Calculated properties

crystal & space group & system & theory & remark & dissolution energy neglecting zero-point vibrations [eV] & ZPE-corrected solution energy [eV] \\
\hline
orthorhombic TiSi2 & Fddd, orthorhombic & P at a vacancy trap on the Ti sublattice, P coordinated by 7 Si and 4 Ti, one Si displaced from its own site onto the Ti sublattice, vacancy formation energy included, P referenced to P2 gas and removed Ti to elemental Ti & r2SCAN & not checked against measurements & 3.29 & 3.32 \\